Calculated properties

amorphous InGaZnO4, H atom (neighbours Ga at 1.54 Å (which has 4 O); nearest O at 2.46 and 2.53 Å) at interstitial H (charge -1; as H on metal; nearest metals Ga at 1.5 Å, Zn at 2.3 Å, Ga at 2.5 Å, Ga at 2.9 Å and Zn at 3.0 Å) by HSE06 on r2SCAN geometries (remark: such values missed their lab check, which had only other elements; a learned potential made the glass; the structure isn't a minimum in HSE06; usually not the lowest form at this charge) → quadrupole coupling C_Q of ²H 0.080 MHz, field-gradient asymmetry η 0.06
Ru(0001), with a quarter layer of O in hcp hollows (2×2), surface Ru atom (bonded to H, O and 9 Ru; 1.1 Å below the adsorbate-free surface's top heavy atom; one of 2 alike) beside reacted BH3 (split into BH2 (on O and Ru) and H (on Ru)), coverage 0.99 per nm² by RPBE ΔSCF on r2SCAN+rVV10 geometries (remark: its lab check passed, but had no case like this; other products may be lower) → core-level Ru 3d5/2 binding energy (from the Fermi level, calibrated to one measured line) 279.97 eV, core-level Ru 3d5/2 binding-energy shift (relative to the substrate's own line) -0.02 eV